Simulation summary

[r²SCAN] Ti3SnB [P63/mmc]: plasma frequency = 2.64 eV, rms Fermi velocity = 3.07 ×10⁵ m/s, resistivity times mean free path = 22.2 ×10⁻¹⁶ Ω m², lowest plasma frequency = 2.23 eV, highest plasma frequency = 3.30 eV, resistivity times mean free path along best axis = 14.0 ×10⁻¹⁶ Ω m²
[r²SCAN] IrCr2C [R3m]: colour CIELAB (L*) = 85, colour CIELAB (a*) = -2, colour CIELAB (b*) = 0.00, colour CIELAB (C*) = 2